crystal; space group; theory; result
tetragonal ZrNbMo2; P4/mmm; DFT-r2SCAN; "mean Bader charge (Zr) 1.08 e; mean Bader charge (Nb) 0.54 e; mean Bader charge (Mo) -0.81 e"
orthorhombic LiMnIn2Cl5; Cmc21; r2SCAN+U+rVV10; "mean Bader charge (Li) 0.90 e; mean Bader charge (Mn) 1.45 e; mean Bader charge (In) 0.80 e; mean Bader charge (Cl) -0.79 e"
cubic Laves phase YRh2; -; DFT-r2SCAN; "mean Bader charge (Y) 1.66 e; mean Bader charge (Rh) -0.83 e"
monoclinic VNiPd4; C2/m; DFT-r2SCAN; "mean Bader charge (V) 1.26 e; mean Bader charge (Ni) 0.17 e; mean Bader charge (Pd) -0.36 e"
AgNb2Se2S4; C2/m; r2SCAN+rVV10; "mean Bader charge (Ag) 0.37 e; mean Bader charge (Nb) 1.85 e; mean Bader charge (Se) -0.52 e; mean Bader charge (S) -0.76 e"
trigonal FrPdIO6; P312; DFT-r2SCAN; "mean Bader charge (Fr) 0.95 e; mean Bader charge (Pd) 1.52 e; mean Bader charge (I) 3.51 e; mean Bader charge (O) -1.00 e"
orthorhombic RbCuZrS3; Cmcm; DFT-r2SCAN; "mean Bader charge (Rb) 0.83 e; mean Bader charge (Cu) 0.46 e; mean Bader charge (Zr) 2.17 e; mean Bader charge (S) -1.15 e"
VRhPt2; Ama2; DFT-r2SCAN; "mean Bader charge (V) 1.39 e; mean Bader charge (Rh) -0.23 e; mean Bader charge (Pt) -0.58 e"
orthorhombic PuRuAsH2; Cmcm; DFT-r2SCAN; "mean Bader charge (Pu) 1.54 e; mean Bader charge (Ru) 0.06 e; mean Bader charge (As) -0.67 e; mean Bader charge (H) -0.46 e"
monoclinic Ba6PSe2Cl3; C2/m; r2SCAN+rVV10; "mean Bader charge (Ba) 1.31 e; mean Bader charge (P) -1.98 e; mean Bader charge (Se) -1.52 e; mean Bader charge (Cl) -0.94 e"
orthorhombic Ti2Co2Pt; Cmcm; DFT-r2SCAN; "mean Bader charge (Ti) 1.41 e; mean Bader charge (Co) -0.64 e; mean Bader charge (Pt) -1.55 e"
rhombohedral Cr2(PO4)3; R-3c; r2SCAN+U; "mean Bader charge (Cr) 2.24 e; mean Bader charge (P) 3.92 e; mean Bader charge (O) -1.35 e"
orthorhombic Ca3Ag2Au2; Cmmm; DFT-r2SCAN; "mean Bader charge (Ca) 1.38 e; mean Bader charge (Ag) -1.01 e; mean Bader charge (Au) -1.06 e"
monoclinic K2CaP2O6; C2/m; DFT-r2SCAN; "mean Bader charge (K) 0.87 e; mean Bader charge (Ca) 1.66 e; mean Bader charge (P) 3.03 e; mean Bader charge (O) -1.58 e"
monoclinic Ni5PdBr12; C2/m; r2SCAN+U+rVV10; "mean Bader charge (Ni) 1.01 e; mean Bader charge (Pd) 0.64 e; mean Bader charge (Br) -0.47 e"
V2Cr2Mn; Cmcm; DFT-r2SCAN; "mean Bader charge (V) 0.51 e; mean Bader charge (Cr) -0.22 e; mean Bader charge (Mn) -0.58 e"
orthorhombic NiCrTiS4; Imma; DFT-r2SCAN; "mean Bader charge (Ni) 0.67 e; mean Bader charge (Cr) 1.38 e; mean Bader charge (Ti) 1.83 e; mean Bader charge (S) -0.97 e"
TiCoRuZn; F-43m; DFT-r2SCAN; "mean Bader charge (Ti) 1.41 e; mean Bader charge (Co) -0.44 e; mean Bader charge (Ru) -1.07 e; mean Bader charge (Zn) 0.10 e"
tetragonal zinc thiogallate (ZnGa2S4); I-42m; DFT-r2SCAN; "mean Bader charge (Zn) 0.95 e; mean Bader charge (Ga) 1.32 e; mean Bader charge (S) -0.90 e"
tetragonal CoAu3Zn4; P4/mmm; DFT-r2SCAN; "mean Bader charge (Co) -0.03 e; mean Bader charge (Au) -0.62 e; mean Bader charge (Zn) 0.48 e"
tetragonal Sc2Pd2Bi; P4/mbm; DFT-r2SCAN; "mean Bader charge (Sc) 1.59 e; mean Bader charge (Pd) -1.33 e; mean Bader charge (Bi) -0.51 e"
triclinic C12H15CuN3O5; P-1; r2SCAN+rVV10; "mean Bader charge (N) -1.34 e; mean Bader charge (H) 0.14 e; mean Bader charge (Cu) 1.19 e; mean Bader charge (C) 0.57 e; mean Bader charge (O) -1.23 e"
tetragonal ZrNiPdAl5; I4mm; DFT-r2SCAN; "mean Bader charge (Zr) 0.85 e; mean Bader charge (Ni) -1.73 e; mean Bader charge (Pd) -2.62 e; mean Bader charge (Al) 0.70 e"
triclinic C13H10N4O; P-1; r2SCAN+rVV10; "mean Bader charge (C) 0.36 e; mean Bader charge (H) 0.08 e; mean Bader charge (O) -1.24 e; mean Bader charge (N) -1.07 e"